How well do first-principles methods describe orthorhombic Cu8SiS6?

Density. Calculations give 5.21 g/cm³ with r2SCANh, 5.1 g/cm³ with HSE06 and 5.24 g/cm³ with r2SCAN. Measurements give 5.2 g/cm³ (theoretical density from X-ray cell) and 5.15 g/cm³ (orthorhombic, calculated from X-ray cell).